r2SCAN+rVV10 gives Cu₂BaO₂ (I4₁/amd, no. 141) a formation energy of -1.5 eV/atom.
r2SCAN+rVV10 gives SnPbTe₂ (R3̄m, no. 166) a volumetric mass density of 7.28 g cm⁻³ and a cohesive energy of 3.25 eV/atom.
PBEsol gives LuAl2Si2 (P-3m1) a phonon contribution to the resistivity at room temperature along the best-conducting axis of 8.37 micro-ohm cm, a resistivity anisotropy ρ_max/ρ_min of 10.82, an electron-phonon resistivity at 77 K in the Ziman approximation of 1.69 micro-ohm cm, a relative temperature coefficient of the electron-phonon resistivity, d(ln ρ)/dT, at room temperature of 0.38 % per K, a τ_Drude(300 K) of 16.3 fs and a Drude plasma frequency ωp from PBEsol of 5.00 eV.
DD-RSH-CAM with spin-orbit coupling gives Ag₅AsS₄Cl₂ (Amm2, no. 38) a calculated band gap of 2.6 eV.
r2SCAN gives K₃WO₇P (C2/m, no. 12) a formation energy of -2.4 eV/atom.
r2SCAN gives AgNaTe (Pnma, no. 62) a volumetric mass density of 5.67 g cm⁻³, a formation energy ΔEcp relative to the most competing phases of -29 meV per atom and a cohesive energy of 2.73 eV/atom.
phonons at Γ and the response to a field (r2SCAN+rVV10) gives thallium indium diselenide (R3̄m, no. 166) (temperature: 600, carriers: electrons, doping: 19) an ε_static as supplied to AMSET of 34.9 and an effective polar optical phonon energy of 18 meV.
r2SCAN predicts that Sn₂Sb₃Te₂ (R3̄m, no. 166) has a formation energy of 0.0 eV/atom.
r2SCAN predicts that VZrP (Pnma, no. 62) has a majority-minus-minority spin polarisation of the current of 0.0 %, a ħω_p (minimum over directions) of 2.50 eV, a plasma frequency maximized over polarization directions of 2.84 eV, a ρ0λ of 22.5 10⁻¹⁶ Ω m², a ρλ figure of merit along the optimum axis of 20.0 10⁻¹⁶ Ω m² and a product of bulk resistivity and mean free path along the least favourable axis of 26.4 10⁻¹⁶ Ω m².
r2SCAN gives Pt₂MgCa (P4/mmm, no. 123) a magnetic moment of 0.0 μB per atom.
r2SCAN predicts that SrPdP (P63/mmc) has a √⟨v_F²⟩ of 6.44 10⁵ m/s and an intermediate-to-minimum plasma frequency ratio of 6.8.
r2SCAN predicts that OsFe (Pm3̄m, no. 221) has a volumetric mass density of 15.78 g cm⁻³, a cohesive energy of 6.26 eV/atom and a DOS(EF) of 0.757 per eV per atom.
r2SCAN predicts that AlV₂ (I4/mmm, no. 139) has a volumetric mass density of 5.05 g cm⁻³, a cohesive energy of 4.54 eV/atom and a DOS(EF) of 0.84 per eV per atom.
r2SCAN gives TlSbSe2 (Fd-3m) a magnetic moment of 0.0 μB per atom.
r2SCAN+rVV10 gives Ti₂O₃F (Amm2, no. 38) a magnetic moment of 0.2 μB per atom.
Boltzmann equation in r2SCAN gives Ho₂O₂CN₂ (P3̄m1, no. 164) an off-diagonal share of the lattice thermal conductivity at room temperature from r2SCAN Boltzmann transport of 2 %, a r2SCAN direction-averaged lattice thermal conductivity κL at room temperature of 9.03 W/m-K, a κL,max/κL,min at room temperature (r2SCAN, BTE) of 1.87, a smallest principal value of the lattice thermal conductivity tensor at room temperature from the Boltzmann transport equation with r²SCAN of 5.71 W/m-K and a mean phonon Γ/ω (r2SCAN, 300 K) of 1.8 %.